Calculated properties

Ba3Pd3Au2 [Cmcm, orthorhombic] by r2SCAN meta-GGA -> Bader volume averaged over Ba sites 27.7 Å3, Bader volume averaged over Pd sites 28.8 Å3, Bader volume averaged over Au sites 29.2 Å3
NbWPd [P4/nmm, tetragonal] by r2SCAN meta-GGA -> Bader volume averaged over Nb sites 13.6 Å3, Bader volume averaged over W sites 17.9 Å3, Bader volume averaged over Pd sites 17.2 Å3
Na3BO3 [P21/c] by r2SCAN meta-GGA -> Bader volume averaged over Na sites 8.5 Å3, Bader volume averaged over B sites 1.7 Å3, Bader volume averaged over O sites 18.7 Å3
Y2Mn4Zn3C3 [C2/c, monoclinic] by r2SCAN meta-GGA -> Bader volume averaged over Y sites 14.2 Å3, Bader volume averaged over Mn sites 11.4 Å3, Bader volume averaged over Zn sites 18.3 Å3, Bader volume averaged over C sites 11.9 Å3
Ba3Ca4Sn4 [Immm, orthorhombic] by r2SCAN meta-GGA -> Bader volume averaged over Ba sites 32.8 Å3, Bader volume averaged over Ca sites 17.4 Å3, Bader volume averaged over Sn sites 58.9 Å3
Sr2ZnSbO6 [P2_1/c, monoclinic] by r2SCAN meta-GGA -> Bader volume averaged over Sr sites 15.9 Å3, Bader volume averaged over Zn sites 8.0 Å3, Bader volume averaged over Sb sites 8.6 Å3, Bader volume averaged over O sites 13.1 Å3
CaCoC [P-1, triclinic] by r2SCAN meta-GGA -> Bader volume averaged over Ca sites 14.4 Å3, Bader volume averaged over Co sites 17.2 Å3, Bader volume averaged over C sites 15.0 Å3
Rb2LiNbTe4 [Fddd, orthorhombic] by r2SCAN+rVV10 -> Bader volume averaged over Rb sites 31.6 Å3, Bader volume averaged over Li sites 3.8 Å3, Bader volume averaged over Nb sites 18.4 Å3, Bader volume averaged over Te sites 54.0 Å3
Ca3IrIn3Ge2 [P-62m, hexagonal] by r2SCAN meta-GGA -> Bader volume averaged over Ca sites 14.1 Å3, Bader volume averaged over Ir sites 28.9 Å3, Bader volume averaged over In sites 23.4 Å3, Bader volume averaged over Ge sites 31.6 Å3
Be2(BO3)Br [R-3c, rhombohedral] by r2SCAN meta-GGA -> Bader volume averaged over Be sites 1.5 Å3, Bader volume averaged over B sites 1.6 Å3, Bader volume averaged over O sites 15.5 Å3, Bader volume averaged over Br sites 42.8 Å3
Cs4RbCa3Br12 [Im-3m, cubic] by r2SCAN+rVV10 -> Bader volume averaged over Cs sites 44.4 Å3, Bader volume averaged over Rb sites 23.7 Å3, Bader volume averaged over Ca sites 13.3 Å3, Bader volume averaged over Br sites 44.7 Å3
Tl3Pu2VSe6 [C2/m, monoclinic] by r2SCAN+rVV10 -> Bader volume averaged over Tl sites 30.0 Å3, Bader volume averaged over Pu sites 20.9 Å3, Bader volume averaged over V sites 12.3 Å3, Bader volume averaged over Se sites 30.9 Å3